Mg6Ga3SiGe2 (C2)
functional: WC
remark: doubtful: it includes the strain energy of another functional's geometry
energy of mixing from Mg2GaSi and Mg2GaGe in the Amm2 structure: 0.221 meV/atom